First-principles data

PET-OMat-S (machine-learned potential) predicts that $\mathrm{Hf_{Ta}}$ (site 4 of 4) in trigonal Cr$_2$Ta$_4$C$_3$ (space group P3m1, #156) (on 1 of 16 sublattice sites) has a substitutional energy of 0.17 eV.
HSE06 gives neutral $\mathrm{B_{i}}$ in monoclinic Zn$_9$ScMg$_2$ (space group C2/m, #12) (36-atom supercell, elemental reference states) (remark: doubtful: it includes the strain energy of another functional's geometry) an E$_{form}$ of 2.53 eV.
HSE06 predicts that a (11$\bar{2}$0)-oriented trigonal PtTlAsO$_6$ surface (space group P312, #149) (thickness t = 10.2 Å) has a computed electronic band gap of 1.58 eV.
BEEF-vdW gives FeCo4Ni2Pd (space group Pm) a net spin moment of 1.39 μ_B/atom.
B3PW91 predicts that neutral $\mathrm{Vac_{S}}$ (site 1 of 3) in monoclinic Sn$_3$Ba$_2$S$_8$ (space group C2/m, #12) (26-atom supercell) has a computed widest band gap in the vicinity of the Fermi level of 1.866 eV and a computed highest occupied to lowest unoccupied eigenvalue gap of 1.866 eV.
HSE06+D3(BJ) predicts that monoclinic Sn$_6$Ti$_3$S$_6$P$_2$Se$_{10}$ (space group Cm, #8) (pair in the far arrangement) (remark: doubtful: it includes the strain energy of another functional's geometry) has a defect pairing energy (negative when pairing is favourable) of -0.835 eV.
GAM gives a (11-20) film of PdRbF$_6$ (≈8-Å-thick layer with the outermost F substituted by Br, indices in the ordered crystal's lattice basis) (remark: doubtful: the average over energy may be far from the value at the Fermi level itself, and can even change the other way) an electronic DOS in a window of about ±0.2 eV centered on the Fermi energy of 0.684 states/eV per atom.
r2SCAN predicts that Pt substituting for Nb in Nb3S4 (space group P63/m) (1 in 12) has a substitutional energy of 2.97 eV.
r²SCAN+D3(BJ) gives neutral $\mathrm{Vac_{P}}$ (next to 3 Ga and 1 In) in monoclinic Ga$_2$InP$_2$Sb (space group Cm, #8) (36-atom supercell) a computed highest occupied to lowest unoccupied eigenvalue gap of 0.000 eV.
v2-sregTM predicts that D024 Pd$_3$Zr (space group P6$_3$/mmc, #194) has an electronic DOS in a window of about ±0.4 eV centered on the Fermi energy of 0.201 states/eV per atom.
HSE06 gives hexagonal Fe$_5$Si$_3$ (space group P6$_3$/mcm, #193) an electronic DOS in a window of about ±0.4 eV centered on the Fermi energy of 0.245 states/eV per atom, a spin polarisation in the vicinity of the Fermi level of -23.32 % and a largest atomic spin magnetic moment of 2.539 μ_B. Measurements on Fe5Si3 (P63/mcm) find an ordered moment of 1.55 μB (Mn5Si3 type, for Fe, other of two inequivalent Fe sites).
HSE06 predicts that a (10$\bar{1}$0)-oriented trigonal AlIn$_5$As$_6$ surface (space group P31m, #157) (thickness t = 12.7 Å) has an ionization potential (IP) of 5.37 eV.
vdW-DF predicts that $\mathrm{Si_{Ru}}$ in orthorhombic RuB$_2$ (6.25% Si doping) has an electronic DOS in a window of about ±0.4 eV centered on the Fermi energy of 0.265 states/eV per atom.
r2SCAN predicts that $\mathrm{Zn_{In}}$ (site 1 of 2) in rhombohedral Al$_5$In$_2$As$_7$ (space group R3m, #160) (on 1 of 6 sublattice sites) has a computed widest band gap in the vicinity of the Fermi level of 1.192 eV and a computed highest occupied to lowest unoccupied eigenvalue gap of 0.000 eV.
MACE-MPA-0 (machine-learned potential) predicts that $\mathrm{Au_{Zn}}$ in tetragonal SnZnCuAgTe$_4$ (space group I$\bar{4}$, #82) (on 1 of 5 sublattice sites) has a substitutional energy of 0.76 eV.
r2SCAN gives neutral $\mathrm{Vac_{Nb}}$ in tetragonal NbCs$_2$Br$_2$I$_4$ (space group I4/mmm, #139) (36-atom supercell) an average outward displacement of the defect's nearest neighbors of 0.427 Å and a greatest distance moved by any host atom of 0.727 Å.
HSE06 gives a (001)-oriented tetragonal CrBr$_2$ surface (space group P4$_2$/mnm, #136) (thickness t = 5.6 Å) a net spin moment of 1.33 μ_B/atom.
PBEsol gives monoclinic Ga$_2$Ni$_8$Sb (space group C2/m, #12) (remark: without LO-TO splitting) a highest Γ-point phonon frequency of 269 cm⁻¹.
mBEEF gives trigonal ordered Mg$_{0.375}$Zn$_{0.625}$S (space group P3m1, #156) a computed widest band gap in the vicinity of the Fermi level of 3.206 eV and a computed highest occupied to lowest unoccupied eigenvalue gap of 3.206 eV.
SOGGA gives neutral $\mathrm{Vac_{As}}$ (site 3 of 3) in tetragonal PtCo$_3$La$_2$As$_4$ (space group P$\bar{4}$m2, #115) (30-atom supercell, elemental reference states) (remark: doubtful: it includes the strain energy of another functional's geometry) an E$_{form}$ of 4.45 eV.
r²SCAN+rVV10 predicts that a sheet of monoclinic CrClBr$_2$ (space group C2/m, #12) (layer count 2) has an ionization potential (IP) of 6.99 eV.
vdW-DF2 predicts that a neutral Mg vacancy in KMgAuSe2 (space group P2/c) (30-atom cell, from the pure elements) (remark: doubtful: it includes the strain energy of another functional's geometry) has an E$_{form}$ of 3.94 eV.
r2SCAN predicts that P substituting for O (site 2 of 2) in SrZrO3 (space group Pnma) (8.33% P) has a net magnetic moment of the simulation cell (spin only) of 1 μ_B and a largest atomic spin magnetic moment of 0.522 μ_B.
PET-OMat-S (machine-learned potential) gives the (110) surface of MgRuCoSi (space group F-43m) (8.2 Å film) a surface energy γ of 1.52 J/m2.